At the rev-vdW-DF2 level, Mo_Ni in NiSi(111) (Ni/Si-terminated, site depth 0.5 Å) (lattice parameters b < a < c) shows a height of Mo above the clean surface's top atoms of -0.38 Å, a displacement of Mo from the lattice site of 0.24 Å, a distance from Mo to the nearest Si of 2.41 Å, a distance from Mo to the nearest Ni of 2.74 Å, a Bader charge of Mo of 0.20 e and a largest displacement of a host atom of 0.60 Å.